DFT results

| Compound | Symmetry | Case | Functional | Remark | Result | experimental value |
|---|---|---|---|---|---|---|
| Ca4Pt4AlCd | No. 47 | superlattice with a 1 + 1 repeat | GGA-PBEsol | - | volume per atom 21.4 Å³ per atom | - |
| PtAuAl | No. 67 | superlattice with a 2 + 2 repeat | PET-OMat-S (machine-learned potential) | - | incompressibility 150 GPa | - |
| MoWFe2Pt4 | P4/mmm | 2 + 2 superlattice | GGA-PBEsol | doubtful: the k-mesh, or the interpolation on it, may be too coarse | magnetocrystalline anisotropy per atom (positive favours an easy axis over an easy plane) 0.260 meV/atom; magneto-crystalline anisotropy energy (MAE) per volume (positive values favour an easy axis) 2.930 MJ/m³ | - |
| TiTaRuCo3 | R3m | - | GGA-PBEsol | - | volume per atom 12.7 Å³ per atom | - |
| Rb2AlGaS4 | Pm | 2 + 2 superlattice | PET-OMat-S (machine-learned potential) | - | formation enthalpy -1.16 eV/atom | - |
| Y6PdPtZn4 | Pmmm | 1 + 1 superlattice | GGA-PBEsol | - | electronic DOS in a window of about ±0.4 eV centered on the Fermi energy 0.681 states/eV per atom | - |
| 1T-TaS2 | No. 164 | - | r2SCAN+D3(BJ) | - | theoretical density 7.013 g/cm^3; average nearest-neighbor distance ⟨dNN⟩ 2.464 angstrom; unit-cell parameter a 3.363 angstrom; c 5.925 angstrom; average distance from Ta to its 6 nearest neighbors 2.464 angstrom | density 7.16 g/cm³ (1s, x-ray), a = 3.36, c = 5.9 Å (octahedral coordination) |
| MnCoRu4Sb2 | No. 123 | superlattice with a 1 + 1 repeat | GGA-PBEsol | - | theoretical density 10.94 g/cm^3; average nearest-neighbor distance ⟨dNN⟩ 2.654 angstrom; unit-cell parameter a 4.286 angstrom; c 6.296 angstrom; average distance from Mn to its 8 nearest neighbors 2.669 angstrom; average distance from Co to its 8 nearest neighbors 2.649 angstrom | - |